Simulation summary

[r2SCAN+rVV10] bare (0001) surface of α-Al2O3, surface Al atom (bonded to 3 O, and to Cl of the adsorbate; 0.4 Å above the adsorbate-free surface's top heavy atom) beside the adsorbed product of the step BCl3 → BCl2* + Cl*, coverage 0.73 per nm² (remark: the product may have lower forms): d_min(Al–O) = 1.67 Å, longest Al–O bond = 1.84 Å, surface–adsorbate Al–Cl bond length = 2.40 Å
[HSE06 on r2SCAN geometries] a-InZnO (In:Zn = 2:1), In atom (bonded to 5 O at 2.07 to 2.50 Å), defect-free, quenched sample 7 (remark: such values missed their lab check, which had only other elements; a learned potential made the glass): ¹¹⁵In quadrupolar coupling constant C_Q = 205 MHz
[r2SCAN with HSE06 band edges] bixbyite dysprosia, La at the Dy position (La_Dy), on the 8a site with 6 O neighbours at a mean 2.28 Å, with the pure elements as reservoirs (remark: the guest's 4f shell is frozen; not checked against measurements): defect formation energy at mid-gap = 0.51 eV
[HISS + one-dimensional multiphonon theory with HSE06 coupling] bixbyite indium(III) oxide, Te at the O position (Te_O), net spin 1 μB at charge +1 and 0 μB at charge 0 (remark: one charge is never the lowest (negative U); other routes probably dominate; depends on where the coupling is taken; such values missed their lab check badly, and real capture can be far faster): σ_n (direct multiphonon, 300 K, q = +1) = 4.9e-15 cm²
[HSE06] 2H-aluminum nitride, Hg at the Al position (Hg_Al), charge +1, spin 1, about Cs symmetry, nucleus: Al with 4 N at 1.88 to 1.90 Å, 1.9 Å from the atom with the most spin, mean of 2 alike: ²⁷Al quadrupolar coupling constant = 4.82 MHz, EFG asymmetry (V_xx − V_yy)/V_zz = 0.03, net spin within the atom's Voronoi cell = -0.002 electrons, PAW-sphere s spin population of the atom = -0.002 electrons, p contribution to the site's PAW-sphere spin magnetisation = -0.004 electrons, N_d↑ − N_d↓ in the atom's PAW sphere = 0.003 electrons
[PBEsol on HSE06 geometries] diamond cubic silicon, Te-vacancy complex (V_Si–Te_Si), charge 0, spin 1, about C3v symmetry, nucleus: Te with 3 Si at 2.60 Å, part of the defect, 3.53 Å from the atom with the most spin (remark: the ground state is unsure): net spin within the atom's Voronoi cell = 0.030 electrons
[r2SCAN-D4/SMD//B3LYP-D4] the aqueous cleavage of the Si-C bond of Si(OH)3-CH3 (a cluster model of a low-k organosilicate) by HF2⁻, no further explicit waters, etchant at 1 mol/L, associative path (remark: this method missed its lab check; with so few waters the separated reactants lie too high, so the etchant seems too reactive): free energy of the pre-reaction complex with respect to the isolated reactants at 25 °C = -12.0 kJ mol⁻¹, G(TS1) − G(separated reactants) for Si–F formation at 25 °C = 51.7 kJ mol⁻¹, free energy ΔG of the reaction intermediate referenced to infinitely separated reactants (adduct, 25 °C) = 24.5 kJ mol⁻¹, Gibbs energy at 25 °C of the second transition state, where the Si–C bond is cleaved and hydrogen is transferred, referenced to infinitely separated reactants = 123.0 kJ mol⁻¹, G_rel of the product complex (25 °C, reference: infinitely separated reactants) = -116.3 kJ mol⁻¹
[RPBE//rev-vdW-DF2] reaction of adsorbed BH3 with adsorbed Cl to give adsorbed BH2 and adsorbed HCl on Ru(0001) pre-covered with 5.9 Cl atoms per nm², 1.02 nm² cell: energy barrier measured from the isolated adsorbed reactants = 1.84 eV, activation energy of the reverse reaction from the separately adsorbed products = 1.24 eV
[ωB97M-V//r2SCAN+rVV10] AsH3 adsorption on fluorinated rutile-phase TiO2(110) (5.2 F_t and 5.2 F_br per nm²), coverage 0.87 per nm², intact (remark: not checked against measurements; depends on the slab's thickness; the surface is metastable, as it has a lower form): E_slab+ads − E_slab − E_ads,free = -0.21 eV
[rev-vdW-DF2//r2SCAN+rVV10] hydrogen-terminated Ge(001)-2×1 surface, neutral Al atom on Ge's site, 1.28 nm² cell (remark: r2SCAN+rVV10 missed its lab check): E_seg(9→1), top layer, negative = favourable = 0.03 eV, energy of the atom in the second layer relative to the ninth layer = 0.09 eV, energy change on moving the atom from the ninth to the third layer, between dimer rows = -0.17 eV, energy change on moving the atom from the ninth to the third layer, beneath a dimer row = 0.30 eV, E_seg, 9th → 4th layer, between dimer rows (negative if favorable) = -0.04 eV, energy of the atom in the fourth layer under a dimer row relative to the ninth layer = 0.18 eV
[rev-vdW-DF2] a-SiO2 terminated by OH at an areal density of 4.1 nm⁻², band of the symmetric C-H stretch of CH3 bonded to Si (2 modes per cell) at the reacting site after the step O-H* + SiMe3(NEt2) → O-SiMe2(NEt2)* + CH4, 1.5 nm² cell (remark: such values missed their lab check in r2SCAN+rVV10; one small patch, and a learned potential made the glass; the product may have lower forms): harmonic band position averaged over modes with intensities as weights = 2941 cm⁻¹
[B2GP-PLYP-D3(BJ)//ωB97X-D3(BJ)] gas-phase dissociative ionization e⁻ + CoCp(CO)(thf) → Co(CO)(thf) + Cp⁺ + 2 e⁻, thf: tetrahydrofuran (remark: not checked against measurements; a ground state's spin is unsure; spin-contaminated; an electronic state is unsure): thermochemical reaction threshold ΔE(0 K) = 11.11 eV
[PBEsol on r2SCAN geometries] Ru2Al3 in I4/mmm, Na migration by the vacancy mechanism, on Ru's site, paired with a vacancy of Ru (remark: the same calculation in r2SCAN missed its lab check; an upper bound): diffusion activation energy at constant vacancy concentration = 2.63 eV
[r2SCAN on r2SCAN+rVV10 geometries] (-111)-oriented monoclinic ZrO2 after surface hydroxylation (4.5 × 10¹⁴ OH/cm² in bridging sites), C atom (bonded to 3 H and N; one of 6 alike) of intact adsorbed SiH(NMe2)3, coverage 0.75 per nm² (remark: a bond of the surface opens): ground-state QTAIM charge of C = 0.25 e, QTAIM charge of C in the presence of the core hole, including the hole's charge = -0.80 e, increase in the adsorbate's Bader electron population with the core hole (an overestimate of the charge transfer) = 0.12, spread of initial-state C 1s binding-energy shifts over like sites (maximum minus minimum) = 0.59 eV
[HSE06 band edges on the r2SCAN+rVV10 line-up] orthorhombic (Pca2_1) Hf0.5Zr0.5O2(001) ferroelectric capacitor with Mo(110) electrodes at zero bias, 8 cation planes thick, ordered alloy, bcc Mo strained to fit the film, abrupt single-domain model, polarization counted from cubic fluorite, with Zn in place of all the outermost cations and 1 O removed for each outermost cation at its top interface, polarized toward the top interface (remark: this method missed its lab check; the film became distorted at an interface): Φ_n (P pointing away from the interface) = 2.06 eV, electron Schottky barrier height with polarization pointing toward the interface = 2.10 eV, hole SBH at the interface on the tail side of the polarization vector = 3.67 eV, p-type Schottky barrier with polarisation pointing towards the interface = 3.62 eV
[r2SCAN] diffusion of the interstitial C along the coincidence interface of C54 TiSi2(001) with Ru(0001), matched at 1:3 surface cells, rotated by 29.9°, Ru strained by 2% and 1.4%, with a the shortest axis and c the longest (remark: this method missed its lab check; an idealized interface): E_seg relative to the same defect in bulk TiSi2 (negative = bound) = -0.72 eV